Simulation summary

amorphous InGaZnO4 (cooled at 3 K/ps), In atom (neighbours O at 2.05, 2.14, 2.15, 2.15 and 2.31 Å; nearest metal Zn at 2.97 Å; 2.11 Å from the defect) with the most spin in its sphere at an O vacancy with one H 2.5 Å away (charge 0; as H on metal; the missing O was bonded to 3 In; the metals nearest to the vacant site are In at 2.1 Å, In at 2.1 Å, In at 2.2 Å, Zn at 2.9 Å and Ga at 3.5 Å) by LAK on r²SCAN geometries (remark: not checked against measurements; a learned potential made the glass; it may ionize in a larger cell; the isotropic part lacks core polarization; this form is never the stable one in HSE06) -> a$_{iso}$(¹¹⁵In) 1059 MHz, smallest-magnitude eigenvalue of the In-115 hyperfine matrix 1010 MHz, principal ¹¹⁵In hyperfine coupling constant of intermediate magnitude 1012 MHz, ¹¹⁵In hyperfine coupling tensor principal component (largest in magnitude) 1155 MHz
a-Ga-Zn-O (cation ratio Ga:Zn = 1:5), O atom (bonded to 4 Zn; 3.78 Å from the defect) at an O vacancy holding one H (charge +1; as H on metal; the missing O was bonded to 5 Zn; nearest metals Zn at 2.1 Å, Zn at 2.1 Å, Zn at 2.4 Å, Zn at 2.4 Å and Zn at 2.8 Å) by r2SCAN (remark: such values missed their lab check; a learned potential made the glass) -> C_Q (e²qQ/h) of ¹⁷O 3.23 MHz, η$_Q$ 0.63
gas-phase ion-pair formation e⁻ + CoCp(PF3) → CoCp⁺ + PF3⁻ + e⁻ by PBE0-D3(BJ)//ωB97X-D3(BJ) (remark: not checked against measurements) -> E$_{th}$ (thermochemical, 0 K) 8.74 eV
cyclo[CCH2CH2CCHCH2CHCH] adsorbed on Ir(100) by optB88-vdW//rev-vdW-DF2 (remark: the same calculation in rev-vdW-DF2 missed its lab check) -> ΔE$_{form}$ (ref. CH$_4$(g) and H$_2$(g)) 6.34 eV
monoclinic HfO$_2$ (P2$_1$/c, #14), Ta-N pair (TaHf–NO), O site with 3 Hf ligands, mean bond length 2.08 Å, net spin moment 0 μB when the charge is +2 and 1 μB when it is +1 by r2SCAN (remark: one charge is never the lowest (negative U); the carrier changes its orbital on the way; one vibration describes it poorly; from an extrapolated curve; such barriers missed their lab check, and real ones can be far lower) -> E$_b$,n (classical, CC diagram, q = +2 before capture) 0.00 eV
monoclinic ZrO$_2$ (P2$_1$/c, #14), Si-F pair (SiZr–FO), charge 0, spin 1/2, on the O site with 4 Zr at a mean 2.21 Å, about C1 symmetry, nucleus: O with 3 Zr at 2.07 to 2.15 Å, 2.85 Å from the atom with the most spin by HSE06 (remark: this charge is never the stable one) -> ¹⁷O HFC principal value A$_{ii}$ (lowest in magnitude) -23.5 MHz, principal component of A(¹⁷O) with the second-largest magnitude -23.6 MHz, largest-magnitude principal value of the ¹⁷O hyperfine tensor -31.5 MHz, A$_{iso}$^core(¹⁷O) 1.51 MHz
fluorinated β-Ga$_2$O$_3$ (010) surface with an F coverage of 11.6 nm⁻², ligand transfer F* + AlCl(CH3)2 → CH3* + AlFCl(CH3), which hands CH3 to a top Ga atom (originally bonded to 3 F and 2 O; already with 1 CH3 in place of as many F), 1.37 nm² surface cell by HSE06-D3(BJ)//r²SCAN+rVV10 (remark: not checked against measurements; the surface is metastable, as it has a lower form) -> energy of the deepest well located, relative to the separated reactants -3.29 eV
amorphous multicomponent oxide with In, Ga and Zn cations in a mole ratio of 2:3:1, O atom (bonded to 1 In and 2 Ga; 2.55 Å from the defect) at an O vacancy with one H 5.5 Å away (charge +1; as H on metal; the missing O was bonded to 1 In and 2 Ga; the metals nearest to the vacant site are Ga at 1.8 Å, Ga at 2.1 Å, In at 2.3 Å, Ga at 2.8 Å and Ga at 3.3 Å) by LAK on r²SCAN geometries (remark: such values missed their lab check; a learned potential made the glass) -> C_Q (e²qQ/h) of ¹⁷O -3.62 MHz